With DFT-r2SCAN, we obtain for the tetragonal Nb5BaO8(001) surface (space group P4/m) (terminated by Nb4O4 over BaNbO4) an electron work function of 3.05 eV. With DFT-r2SCAN, we obtain for the (311) surface of Sc2TiRh5B2 (space group P4/mbm) (ending in half a plane of Rh over ScRhB) an electron work function of 4.18 eV.